Simulation summary

Within PET-OMat-S+D3(BJ) (machine-learned potential), a neutral indium vacancy in ordered In0.25Ga0.75P [R3m, no. 160] (relative to the pure elements, supercell of 32 atoms) is found to have a formation energy of 3.36 eV.
A neutral chlorine vacancy in hexagonal perovskite cesium magnesium trichloride (relative to the pure elements, supercell of 30 atoms) was studied in LDA (remark: doubtful: it includes the strain energy of another functional's geometry), where its formation energy equals 5.22 eV.
Neutral lithium at an interstitial site in ordered CuIn0.5Ga0.5O2 [P-3m1, no. 164] (relative to the pure elements, supercell of 32 atoms) was studied in r2SCAN (remark: doubtful: it includes the strain energy of another functional's geometry), where its formation energy equals -0.08 eV.
Within optB88-vdW, a neutral selenium vacancy (next to 3 Hf) in Hf3SnSe8 [P-3m1, no. 164] (relative to the pure elements, supercell of 36 atoms) (remark: doubtful: it includes the strain energy of another functional's geometry) is found to have a formation energy of 2.14 eV.